First-principles data

We ran r2SCAN+rVV10 on YPu2I6 [C2/m] and found that its Fermi-level density of states g(E_F) in the presence of SOC is 0.71 per eV per atom. We ran r2SCAN+SOC on GaAl2As3 [Cc] and found that its SO split-off energy is 0.30 eV, its valence-band spin splitting Δ_v is 0.00 meV and its spin splitting Δ_CB is 0.00 meV. We ran r2SCAN+U on Sr3LaMn2Ti2O12 [P1] and found that its CBM effective mass is 3.50 m0. When ScMgCu4Sn2 [P4/mmm] is calculated with r2SCAN, the magnitude of C_Q(Mg) is 2.42 MHz, the max. NQR freq. (Mg) is 0.726 MHz, the main component V_zz of the EFG tensor at Cu is -1.14 ×10²¹ V/m², the electric field gradient asymmetry η at the copper nucleus is 0.49, the magnitude of C_Q(Cu) is 6.06 MHz and the max. NQR freq. (Cu) is 3.15 MHz.